First-principles data

Q: What does r²SCAN and r²SCAN+rVV10 give for Al2SbAs [P-4m2]?
A: The largest Pockels coefficient is 1.27 pm/V, the largest n3r is 36.4 pm/V and the largest n3r over the permittivity along the field is 3.29 pm/V.

Task: estimate the DFT (r2SCAN) result for tetragonal CdP₂ [I4₁22].
Answer: largest Pockels coefficient 0.00 pm/V, largest n3r 0.08 pm/V and largest n3r over the permittivity along the field 0.01 pm/V